CuAu-ordered AlGaN₂ (1 + 1 superlattice) was studied in PBEsol, where its low-frequency dielectric constant equals 9.3.
Within WC, ZrTiSiGe (Pmm2) (2 + 2 superlattice) is found to have an average volume per atom of 16.7 Å³/atom.
Within PET-MAD-S 1.6 (machine-learned potential), ZrTiTe₂ (P6̄m2) (2 + 2 superlattice) is found to have a formation energy of -0.89 eV per atom.
Mg₂YLuAu₄Zn₄ (P2/c) (2 + 2 superlattice) was studied in SevenNet-l3i5 (machine-learned potential), where its formation energy equals -0.56 eV per atom.
TiTa (Pmmn) was studied in PBEsol, where its density of states within about 0.4 eV of the Fermi energy equals 1.450 states/eV per atom.
Within vdW-DF, BaSi₂ (P6/mmm) is found to have a density of states within about 0.4 eV of the Fermi energy of 0.575 states/eV per atom, an elastic constant C11 of 44.14 GPa, an elastic constant C12 of 48.04 GPa, an elastic constant C13 of 25.72 GPa, an elastic constant C33 of 84.78 GPa and an elastic constant C44 of 35.00 GPa.
Within PBEsol, Ga₂AsP (Pmc2₁) (1 + 1 superlattice) is found to have a directionally averaged hole effective mass (harmonic mean) of 0.184 m0.
Within v2-sregTM, HfFe₄Zn (F4̄3m) is found to have a density of states within about 0.4 eV of the Fermi energy of 0.726 states/eV per atom, a spin polarization ratio near the Fermi energy of -17.06 % and a max. atomic spin moment ms of 1.635 Bohr magnetons.